Computed values

Y₅ZrN₆ [C2/m, monoclinic]
functional: r²SCAN
mass density: 6.09 g/cm³
energy above the convex hull of competing phases: -10 meV/atom
cohesive energy (E_coh): 6.56 eV atom⁻¹
N(E_F): 0.13 per eV per atom

YSBr [Pmmn, orthorhombic]
functional: optB86b-vdW
mass density: 3.84 g/cm³
energy above the convex hull of competing phases: 3 meV/atom
observed: density = 3.79 g/cm³ (FeOCl type, X-ray density)